First-principles data

When HfTi₃C₂N₂ in P4/mmm is calculated with HSE06 (remark: doubtful: it includes the strain energy of another functional's geometry), the enthalpy of formation is -1.40 eV per atom. When Cd₃SSe₂ in Cmc2₁ is calculated with LDA (remark: doubtful: it includes the strain energy of another functional's geometry), the enthalpy of formation is -0.58 eV per atom. When Hf3Ni in P4/mmm is calculated with MACE-MPA-0 (machine-learned potential), the enthalpy of formation is -0.21 eV per atom. When the Hf-Au-Zn compound HfAu₂Zn in P4/mmm is calculated with PBEsol, the enthalpy of formation is -0.41 eV per atom. When the sodium lithium sulfide Na₂LiS₃ in Cm is calculated with r2SCAN, the enthalpy of formation is -1.00 eV per atom. When ScAg2Si2 in I4/mmm is calculated with PET-OMat-S (machine-learned potential), the enthalpy of formation is -0.25 eV per atom. When Sc₂GeO₅ in Cmc2₁ is calculated with r2SCAN, the enthalpy of formation is -3.02 eV per atom. When CsLiSe in P4/nmm is calculated with PET-OMat-S+D3(BJ) (machine-learned potential), the enthalpy of formation is -1.25 eV per atom. When the Zr-Ag-Zn compound ZrAgZn₂ in P4/mmm is calculated with HSE06 (remark: doubtful: it includes the strain energy of another functional's geometry), the enthalpy of formation is -0.09 eV per atom. We ran HSE06 on the copper aluminum selenide CuAl₂Se₄ in I4̄2m (remark: doubtful: it includes the strain energy of another functional's geometry) and found that its enthalpy of formation is -0.72 eV per atom. We ran r2SCAN on the Ti-Nb-Al compound TiNb₂Al₉ in P3̄m1 and found that its enthalpy of formation is -0.35 eV per atom. When B₃AlAsSb₃ in R3m is calculated with r2SCAN, the enthalpy of formation is 0.31 eV per atom. When the copper cadmium zinc oxide CuCdZnO₃ in P3̄m1 is calculated with PBEsol, the enthalpy of formation is -0.88 eV per atom. We ran PET-OMat-S (machine-learned potential) on CaLaCoNi in Amm2 and found that its enthalpy of formation is -0.09 eV per atom. When SO2 in Ama2 is calculated with PBEsol, the enthalpy of formation is -0.98 eV per atom. We ran optPBE-vdW on the Cr-Zn-Al compound CrZnAl₂ in I4̄m2 and found that its enthalpy of formation is -0.07 eV per atom. When the strontium tin selenide Sr₄SnSe₅ in R3̄m is calculated with r2SCAN, the enthalpy of formation is -1.97 eV per atom. We ran MACE-MPA-0 (machine-learned potential) on SrCu5 in F-43m and found that its enthalpy of formation is 0.05 eV per atom. We ran N12 on the rhodium antimonide Rh₅Sb₃ in Cmmm and found that its enthalpy of formation is -0.43 eV per atom. We ran LDA on ZrTe₃ (zirconium tritelluride) in P2₁/m (remark: doubtful: it includes the strain energy of another functional's geometry) and found that its enthalpy of formation is -0.73 eV per atom. When the Sc-Re-Ni compound ScReNi₄ in F4̄3m is calculated with r2SCAN+rVV10, the enthalpy of formation is -0.12 eV per atom. We ran PET-OMat-S (machine-learned potential) on the Ti-Rh-Al-Sn compound Ti₃RhAl₃Sn₂ in P6̄2m and found that its enthalpy of formation is -0.41 eV per atom. We ran optB86b-vdW on the zirconium niobium vanadium nitride ZrNb₄VN₆ in R3 (remark: doubtful: it includes the strain energy of another functional's geometry) and found that its enthalpy of formation is -1.43 eV per atom. We ran r2SCAN+rVV10 on Al₃N₂P in Imm2 (remark: doubtful: it includes the strain energy of another functional's geometry) and found that its enthalpy of formation is -1.18 eV per atom. When Zn₄Mg₂Se₄TeS in Cm is calculated with r2SCAN, the enthalpy of formation is -0.97 eV per atom. We ran BLYP on Ta₂CN in Cmc2₁ and found that its enthalpy of formation is -0.69 eV per atom. We ran SCAN on the lead tin selenide PbSnSe₂ in P4/mmm and found that its enthalpy of formation is -0.45 eV per atom. We ran HSE06 on MoAlSi in P3212 (remark: doubtful: it includes the strain energy of another functional's geometry) and found that its enthalpy of formation is -0.44 eV per atom. We ran r2SCAN on the lithium copper gallium sulfide LiCuGa₂S₄ in I4̄2m and found that its enthalpy of formation is -0.96 eV per atom. We ran MS-B86bl on ScRhIr2 in P4/mmm and found that its enthalpy of formation is -0.57 eV per atom. We ran rev-vdW-DF2 on InLaPt2Al2 in P-3m1 and found that its enthalpy of formation is -0.83 eV per atom. When the magnesium cadmium mercury telluride MgCd₂HgTe₄ in Pm is calculated with PBEsol, the enthalpy of formation is -0.43 eV per atom.